- cubic Ag2 Bi1 Ni3 O8 (P4332, #212): r²SCAN+U maximum atomic magnetic moment μ_max 1.42 Bohr magnetons, μ_0M 0.21 T, Fermi-level spin polarization magnitude 100 %, energy of the lowest non-ferromagnetic order relative to the ferromagnetic state 16 meV per magnetic atom
- monoclinic Ge1 Mn4 Si3 (P21, #4): DFT (r2SCAN) maximum atomic magnetic moment μ_max 2.35 Bohr magnetons, μ_0M 0.98 T, Fermi-level spin polarization magnitude 51 %, energy of the lowest non-ferromagnetic order relative to the ferromagnetic state 50 meV per magnetic atom
- trigonal Co2 Na1 Sb3 V2 (P3m1, #156): DFT (r2SCAN) maximum atomic magnetic moment μ_max 0.53 Bohr magnetons, μ_0M 0.00 T, energy of the lowest non-ferromagnetic order relative to the ferromagnetic state -5 meV per magnetic atom
- trigonal Ge2 N5 Nb2 (P-3m1, #164): DFT (r2SCAN) (remark: the magnetic order is undecided) maximum atomic magnetic moment μ_max 0.21 Bohr magnetons, μ_0M 0.11 T, Fermi-level spin polarization magnitude 87 %, energy of the lowest non-ferromagnetic order relative to the ferromagnetic state 0.0 meV per magnetic atom
- rutile-type CoO2: DFT (r2SCAN) maximum atomic magnetic moment μ_max 0.55 Bohr magnetons, μ_0M 0.46 T, Fermi-level spin polarization magnitude 98 %, energy of the lowest non-ferromagnetic order relative to the ferromagnetic state 66 meV per magnetic atom
- hexagonal Mn1 Re3 (P63/mmc, #194): DFT (r2SCAN) maximum atomic magnetic moment μ_max 2.88 Bohr magnetons, μ_0M 0.00 T, Fermi-level spin polarization magnitude 0.00 %, energy of the lowest non-ferromagnetic order relative to the ferromagnetic state -46 meV per magnetic atom
- hexagonal S1 Zr8 (P63/mcm, #193): DFT (r2SCAN) maximum atomic magnetic moment μ_max 0.59 Bohr magnetons, μ_0M 0.00 T, Fermi-level spin polarization magnitude 0.00 %, energy of the lowest non-ferromagnetic order relative to the ferromagnetic state -16 meV per magnetic atom
- hexagonal Re1 Zr8 (P-6m2, #187): DFT (r2SCAN) (remark: the magnetic order is undecided) maximum atomic magnetic moment μ_max 0.26 Bohr magnetons, μ_0M 0.04 T, Fermi-level spin polarization magnitude 11 %, energy of the lowest non-ferromagnetic order relative to the ferromagnetic state 2 meV per magnetic atom
- monoclinic Hg2 In4 Mn1 Sn2 (P2/m, #10): DFT (r2SCAN) maximum atomic magnetic moment μ_max 3.83 Bohr magnetons, μ_0M 0.00 T, Fermi-level spin polarization magnitude 0.00 %, energy of the lowest non-ferromagnetic order relative to the ferromagnetic state -10 meV per magnetic atom
- trigonal Li2 Ni1 O2 (P-3m1, #164): r²SCAN+U maximum atomic magnetic moment μ_max 1.69 Bohr magnetons, μ_0M 0.00 T, energy of the lowest non-ferromagnetic order relative to the ferromagnetic state -1 meV per magnetic atom
- orthorhombic Al1 Mo1 O4 (Cmmm, #65): r²SCAN+U maximum atomic magnetic moment μ_max 0.52 Bohr magnetons, μ_0M 0.00 T, energy of the lowest non-ferromagnetic order relative to the ferromagnetic state -46 meV per magnetic atom
- Ni2O3 (R-3c): DFT (r2SCAN) maximum atomic magnetic moment μ_max 0.94 Bohr magnetons, μ_0M 0.52 T, Fermi-level spin polarization magnitude 100 %, energy of the lowest non-ferromagnetic order relative to the ferromagnetic state 8 meV per magnetic atom
- cubic Al1 Co8 Fe3 Mn4 (Pm-3m, #221): DFT (r2SCAN) maximum atomic magnetic moment μ_max 3.05 Bohr magnetons, μ_0M 2.00 T, Fermi-level spin polarization magnitude 44 %, energy of the lowest non-ferromagnetic order relative to the ferromagnetic state 63 meV per magnetic atom
- monoclinic Ge1 O6 V2 (C2/m, #12): r²SCAN+U maximum atomic magnetic moment μ_max 0.77 Bohr magnetons, μ_0M 0.00 T, energy of the lowest non-ferromagnetic order relative to the ferromagnetic state -1 meV per magnetic atom
- monoclinic Cu3 O8 Y3 (P21, #4): DFT (r2SCAN) maximum atomic magnetic moment μ_max 0.52 Bohr magnetons, μ_0M 0.00 T
- Y2CrN3 (Immm): DFT-PBEsol maximum atomic magnetic moment μ_max 0.73 Bohr magnetons, μ_0M 0.00 T, Fermi-level spin polarization magnitude 0.00 %, energy of the lowest non-ferromagnetic order relative to the ferromagnetic state -7 meV per magnetic atom
- hexagonal Mn3 Re2 Si1 (P63/mmc, #194): DFT (r2SCAN) maximum atomic magnetic moment μ_max 2.40 Bohr magnetons, μ_0M 0.00 T, Fermi-level spin polarization magnitude 0.00 %, energy of the lowest non-ferromagnetic order relative to the ferromagnetic state -35 meV per magnetic atom
- tetragonal Ga1 Li1 Pt1 Ti1 (I-4m2, #119): hybrid DFT (HSE06) maximum atomic magnetic moment μ_max 1.23 Bohr magnetons, μ_0M 0.00 T
- trigonal Al1 As1 Mn1 O6 (P312, #149): r²SCAN+U maximum atomic magnetic moment μ_max 2.52 Bohr magnetons, μ_0M 0.00 T, energy of the lowest non-ferromagnetic order relative to the ferromagnetic state -8 meV per magnetic atom
- tetragonal Fe4 Ge1 (I4/m, #87): DFT (r2SCAN) maximum atomic magnetic moment μ_max 2.71 Bohr magnetons, μ_0M 1.98 T, Fermi-level spin polarization magnitude 35 %, energy of the lowest non-ferromagnetic order relative to the ferromagnetic state 73 meV per magnetic atom
- monoclinic Bi1 Fe2 Gd1 O6 (Pm, #6): DFT (r2SCAN) maximum atomic magnetic moment μ_max 6.87 Bohr magnetons, μ_0M 0.00 T, energy of the lowest non-ferromagnetic order relative to the ferromagnetic state -107 meV per magnetic atom
- hexagonal Sn3 Ti3 V2 (P63/mcm, #193): DFT (r2SCAN) maximum atomic magnetic moment μ_max 1.74 Bohr magnetons, μ_0M 0.00 T, Fermi-level spin polarization magnitude 0.00 %, energy of the lowest non-ferromagnetic order relative to the ferromagnetic state -187 meV per magnetic atom
- rhombohedral Mn1 Sb3 Sn2 Te2 (R-3m, #166): DFT (r2SCAN) maximum atomic magnetic moment μ_max 4.41 Bohr magnetons, μ_0M 0.22 T, Fermi-level spin polarization magnitude 18 %, energy of the lowest non-ferromagnetic order relative to the ferromagnetic state 31 meV per magnetic atom
- monoclinic O5 Ti3 (C2/m, #12): r²SCAN+U maximum atomic magnetic moment μ_max 0.59 Bohr magnetons, μ_0M 0.00 T, energy of the lowest non-ferromagnetic order relative to the ferromagnetic state -65 meV per magnetic atom